Q: What does HSE give for Cu3Au-type CrPt₃ ((110) biaxial strain, ε_∥ = +2.25%, ε_⊥ = 0) (remark: without LO-TO splitting)?
A: The highest optical phonon frequency at Γ is 202 cm⁻¹.

Q: What does BEEF-vdW give for Al₄PAs₃ in P3m1, #156?
A: The volume per atom is 22.9 A^3/atom.

Q: What does r²SCAN give for AgAu2Al in Cm?
A: The DOS near E_F (about ±0.2 eV) is 0.224 states/eV per atom, the Fermi-surface average of v_F is 10.01 10⁵ m/s, the polarization-averaged intraband plasma energy is 6.627 eV and the directionally averaged resistivity–mean free path product is 12.96 10⁻¹⁶ Ω m².

Q: What does GGA-PBEsol give for AgGaSe2 in P-4m2?
A: The total energy with respect to the I4̄2d structure is 32.76 meV atom⁻¹.

Task: estimate the GGA-PBEsol result for Na₂Ag₂SeTe in P6̄m2, #187.
Answer: compression modulus 33 GPa

Task: estimate the r2SCAN+rVV10 result for Ge₂TeSe₆ in C2/m, #12.
Answer: DOS near E_F (about ±0.2 eV) 0.150 states/eV per atom

Task: estimate the GGA-PBEsol result for La₂PdZnAs₂O₂ in P4̄m2, #115 (+1.6% biaxial strain parallel to (110)).
Answer: lowest zone-centre optic mode frequency (negative when imaginary) 51.78 cm⁻¹

Task: estimate the GGA-PBEsol result for ZrPt₂Ga in P6₃/mmc, #194.
Answer: compression modulus 196 GPa